First-principles data

[r²SCAN] Mg5FeSiO8 [Immm], (121) surface (remark: may be polar): surface energy = 1.77 J/m²